Calculated properties

| Formula | Case | Functional | Remark | Calculated change in Eg with doping (host-like valence edge to host-like conduction edge) [eV] |
|---|---|---|---|---|
| Si3Ge:P (host space group P-4m2, [P] = 1.9×10²⁰ cm⁻³, 0.521% of Si sites) | ordered alloy, neutral dopant array, 4 Si nearest neighbours, unrelaxed cell (undoped r2SCAN lattice), site symmetry -42m, SOC off | TASK on r²SCAN geometries | the same calculation in HSE06 missed its lab check; another form is close in energy, and other methods may prefer it | -0.013 |
| InP (F-43m) with N replacing 1.56% of the P atoms (3.1×10²⁰ cm⁻³) | periodic doping, neutral charge state, lattice vectors held at pristine r2SCAN+rVV10 values, SOC off | TASK on r²SCAN geometries | the same calculation in HSE06 missed its lab check | -0.398 |
| wurtzite CdS (P63mc) with an I-for-S substitution level of 2.78%, 5.5×10²⁰ per cm³ | periodic doping, neutral charge state, lattice vectors held at pristine r2SCAN+rVV10 values, SOC off | TASK on r²SCAN geometries | the same calculation in HSE06 missed its lab check | -0.043 |
| C-doped BAs (F-43m, 6.25% of As sites substituted, 2.3×10²¹ cm⁻³) | periodic dopants in charge state q = 0, undoped lattice parameters from r2SCAN, w/o SOC | TASK on r²SCAN geometries | the same calculation in HSE06 missed its lab check | 0.012 |
| ZnTe (F-43m) with Li on 3.12% of the Zn sites (5.6×10²⁰ cm⁻³) | periodic array of neutral dopants, at the undoped r2SCAN+rVV10 lattice, no spin-orbit coupling | TASK on r²SCAN geometries | the same calculation in HSE06 missed its lab check | 0.015 |
| CdTe (F-43m) with Cl on 3.12% of the Te sites (4.5×10²⁰ cm⁻³) | periodic array of neutral dopants, at the undoped r2SCAN+rVV10 lattice, no spin-orbit coupling | r²SCAN | the same calculation in HSE06 missed its lab check | -0.083 |
| Al_Cd-doped wurtzite CdSe (P63mc, 6.25% of Cd sites, 1.1×10²¹ cm⁻³) | periodic doping, neutral charge state, lattice vectors held at pristine r2SCAN+rVV10 values, SOC off | r²SCAN | the same calculation in HSE06 missed its lab check | -0.086 |
| Be-doped BP (F-43m, 3.12% of B sites substituted, 1.3×10²¹ cm⁻³) | periodic dopants in charge state q = 0, undoped lattice parameters from r2SCAN, w/o SOC | HSE06 on r²SCAN geometries | this method missed its lab check | -0.110 |
| cubic BN (F-43m) with Si on 1.56% of the N sites (1.3×10²¹ cm⁻³) | periodic array of neutral dopants, at the undoped r2SCAN lattice, site symmetry 3m, no spin-orbit coupling | TASK on r²SCAN geometries | not checked against measurements; another form is close in energy, and other methods may prefer it; other states lie between the host-like edges | 0.172 |
| S_P-doped InAlP2 (P-4m2) at 1.56% site fraction, 3.4×10²⁰ S/cm³ | periodically doped ordered alloy, neutral impurities, r2SCAN cell parameters from before doping, excluding SOC | LAK on r²SCAN geometries | the same calculation in HSE06 missed its lab check | -0.017 |
| ZnSe (F-43m) with I replacing 1.56% of the Se atoms (3.4×10²⁰ cm⁻³) | periodic dopants in charge state q = 0, undoped lattice parameters from r2SCAN, w/o SOC | TASK on r²SCAN geometries | the same calculation in HSE06 missed its lab check | -0.014 |
| β-Ga2O3 (C2/m) with Mn on 4.17% of the Ga sites (1.6×10²¹ cm⁻³) | periodic array of neutral dopants, site beside 6 O, at the undoped r2SCAN lattice, site symmetry m, no spin-orbit coupling | LAK on r²SCAN geometries | not checked against measurements; another form is close in energy, and other methods may prefer it; other states lie between the host-like edges | 0.102 |
| R3m InGaZnO4 with 2.78% of the O atoms replaced by I (1.4×10²¹ cm⁻³) | Ga/Zn layer-ordered crystal, charge-neutral dopants repeated periodically, Ga_1Zn_3-coordinated site, cell at the pristine-host r2SCAN lattice, spin-orbit omitted | TASK on r²SCAN geometries | the same calculation in HSE06 missed its lab check | -0.053 |
| crystalline GaAlAs2 (P-4m2) with 6.8×10²⁰ cm⁻³ of Si impurities at 6.25% Ga-site occupancy | periodically doped ordered alloy, neutral impurities, r2SCAN cell parameters from before doping, excluding SOC | r²SCAN | the same calculation in HSE06 missed its lab check | -0.059 |
| InAlP2 (P-4m2) with Zn on 3.12% of the Al sites (3.4×10²⁰ cm⁻³) | ordered alloy, periodic array of neutral dopants, at the undoped r2SCAN lattice, no spin-orbit coupling | TASK on r²SCAN geometries | the same calculation in HSE06 missed its lab check; the band edge that is followed isn't the host's outermost in this method | -0.029 |
| InSb (F-43m) with Te replacing 3.12% of the Sb atoms (4.5×10²⁰ cm⁻³) | periodic doping, neutral charge state, lattice vectors held at pristine r2SCAN+rVV10 values, SOC off | HSE06 on r²SCAN geometries | this method missed its lab check | -0.015 |
| P-4m2 Si3Ge doped with 1.5×10²¹ cm⁻³ Pb (12.5% of the Ge sites) | periodically doped ordered alloy, neutral impurities, r2SCAN cell parameters from before doping, excluding SOC | HSE06 on r²SCAN geometries | this method missed its lab check | -0.217 |
| InAs (F-43m) with P replacing 3.12% of the As atoms (5.6×10²⁰ cm⁻³) | periodic doping, neutral charge state, lattice vectors held at pristine r2SCAN+rVV10 values, SOC off | HSE06 on r²SCAN geometries | this method missed its lab check | 0.010 |
| As-doped 2H-MoS2 (P63/mmc) with 1.56% of S sites substituted (5.8×10²⁰ cm⁻³) | neutral dopants periodically arranged in the layered bulk, cell fixed to the undoped r2SCAN+rVV10 one, spin-orbit interaction omitted | HSE06 on r²SCAN+rVV10 geometries | this method missed its lab check | -0.102 |
| InSb (F-43m) with Se replacing 3.12% of the Sb atoms (4.5×10²⁰ cm⁻³) | periodic doping, neutral charge state, lattice vectors held at pristine r2SCAN+rVV10 values, SOC off | LAK on r²SCAN geometries | the same calculation in HSE06 missed its lab check | -0.114 |
| R3m InGaZnO4 with 11.1% of the Zn atoms replaced by V (1.4×10²¹ cm⁻³) | crystalline, separate Ga and Zn layers, periodic dopants (q = 0), undoped r2SCAN cell, w/o SOC | HSE06 on r²SCAN geometries | this method missed its lab check | 0.028 |
| 4H-SiC (P63mc) with a substitutional Mg concentration of 1.3×10²¹/cm³ (2.78% of C lattice sites) | periodic array of neutral dopants, site beside 4 Si (quasi-cubic), at the undoped r2SCAN lattice, site symmetry 1, no spin-orbit coupling | r²SCAN | not checked against measurements; another form is close in energy, and other methods may prefer it; other states lie between the host-like edges | 0.292 |
| Se-substituted In2O3 (Ia-3, 6.25% of the In sublattice, dopant concentration 1.9×10²¹ cm⁻³) | neutral dopant in a periodic supercell, site coordinated by 6 O, undoped r2SCAN lattice parameters, site symmetry 1, without SOC | TASK on r²SCAN geometries | the same calculation in HSE06 missed its lab check; another form is close in energy, and other methods may prefer it | 0.230 |
| SiGe (F-43m) with Pb replacing 1.56% of the Si atoms (3.7×10²⁰ cm⁻³) | periodically doped ordered alloy, neutral impurities, r2SCAN cell parameters from before doping, excluding SOC | LAK on r²SCAN geometries | the same calculation in HSE06 missed its lab check | -0.047 |
| As_Se-substituted γ-InSe (R3m) at an As fraction of 6.25% on the Se site, 1.1×10²¹ cm⁻³ | bulk vdW solid, neutral dopant array, 3-fold In-coordinated site in the lower half of the layer (z), undoped-host lattice parameters from r2SCAN+rVV10, site point group 3m, SOC off | HSE06 on r²SCAN+rVV10 geometries | this method missed its lab check; another form is close in energy, and other methods may prefer it | -0.233 |
| Si3Ge (P-4m2) with N on 1.56% of the Ge sites (1.9×10²⁰ cm⁻³) | ordered alloy, periodic array of neutral dopants, at the undoped r2SCAN lattice, site symmetry m, no spin-orbit coupling | LAK on r²SCAN geometries | not checked against measurements; another form is close in energy, and other methods may prefer it; other states lie between the host-like edges | -0.013 |
| Cl_S-doped wurtzite CdS (P63mc, 6.25% of S sites, 1.2×10²¹ cm⁻³) | periodic doping, neutral charge state, lattice vectors held at pristine r2SCAN+rVV10 values, SOC off | LAK on r²SCAN geometries | the same calculation in HSE06 missed its lab check | -0.102 |
| bromine-doped In2O3 (Ia-3) containing 4.8×10²⁰ cm⁻³ of substitutional Br_O (1.04% of that sublattice) | periodic dopants in charge state q = 0, undoped lattice parameters from r2SCAN, w/o SOC | LAK on r²SCAN geometries | the same calculation in HSE06 missed its lab check | 0.014 |
| heavily thallium-doped ZnO (P63mc, 6.25% of the zinc replaced, 2.6×10²¹ dopant atoms/cm³) | periodic dopants in charge state q = 0, undoped lattice parameters from r2SCAN, w/o SOC | LAK on r²SCAN geometries | the same calculation in HSE06 missed its lab check | -0.754 |
| InSb (F-43m) with Be replacing 6.25% of the In atoms (9.0×10²⁰ cm⁻³) | periodic doping, neutral charge state, lattice vectors held at pristine r2SCAN+rVV10 values, SOC off | HSE06 on r²SCAN geometries | this method missed its lab check | 0.026 |
| cubic SrTiO3 (Pm-3m) with Ge on 6.25% of the Ti sites (1.0×10²¹ cm⁻³) | periodic array of neutral dopants, at the undoped r2SCAN lattice, no spin-orbit coupling | TASK on r²SCAN geometries | the same calculation in HSE06 missed its lab check | 0.021 |
| 2H-WS2 (P63/mmc) with Te on 6.25% of the S sites (2.3×10²¹ cm⁻³) | bulk layered crystal, periodic array of neutral dopants, at the undoped r2SCAN+rVV10 lattice, no spin-orbit coupling | TASK on r²SCAN+rVV10 geometries | the same calculation in HSE06 missed its lab check; other states lie between the host-like edges | -0.129 |